Calculated properties

Q: What does hybrid DFT (HSE06) give for a Zn dopant on an In site (Zn_In) in Ca2Pt3InAl4 [P-4m2] (1 in 4)?
A: The near-Fermi-level density of states (DOS, window half-width ≈ 0.4 eV) is 0.393 states/eV per atom.

Q: What does PBEsol+SOC give for 2H-tantalum diselenide?
A: The near-Fermi-level density of states (DOS, window half-width ≈ 0.4 eV) is 0.632 states/eV per atom.

Task: estimate the MS0 result for a Pb dopant on an Al site (Pb_Al) in Zr6AlC4 [P21/m] (1 in 4).
Answer: near-Fermi-level density of states (DOS, window half-width ≈ 0.4 eV) 0.329 states/eV per atom

Task: estimate the optB88-vdW result for Hf2NbMn8Al [P3m1].
Answer: near-Fermi-level density of states (DOS, window half-width ≈ 0.4 eV) 1.224 states/eV per atom, spin polarization ratio near the Fermi energy 2.49 % and maximum site-projected spin moment 0.503 Bohr magnetons